Calculated properties

Calculations on ordered Hf0.75Zr0.25Ge (space group Cm) with rev-vdW-DF2 (remark: doubtful: it includes the strain energy of another functional's geometry) yield an alloy formation enthalpy from the Cmcm parent compounds ZrGe and HfGe of 0.146 meV atom⁻¹. Calculations on ordered Hf0.25Zr0.75Ge (space group Cm) with TM (remark: doubtful: it includes the strain energy of another functional's geometry) yield an alloy formation enthalpy from the Cmcm parent compounds ZrGe and HfGe of 0.500 meV atom⁻¹.